Calculated properties

| formula | case | theory | remark | result |
|---|---|---|---|---|
| monoclinic HfO₂ (1̄11) surface after fluorination (18.3 × 10¹⁴ F atoms/cm²) | surface Hf atom (bonded to 3 O and 4 F, and to O of the adsorbate; 2.1 Å below the adsorbate-free surface's top heavy atom) beside intact adsorbed H2O2, adsorbed at a surface density of 0.76 × 10¹⁴ per cm² | PBEsol ΔSCF on r2SCAN+rVV10 geometries | its lab check passed, but had no case like this; the surface is metastable, as it has a lower form; a bond of the surface opens; less sure for a transition metal in a compound | Hf 4f7/2 binding energy shift relative to the substrate peak 0.92 eV |
| iPrOH adsorbed on fluorinated wurtzite ZnO(10-10), with 11.9 F per nm² | adsorbed without dissociation, 0.75/nm² | r2SCAN+rVV10 | the surface is metastable, as it has a lower form; a bond of the surface opens | q_ads (Bader, net) 0.11 e; ΔE_vac on adsorption -1.14 eV |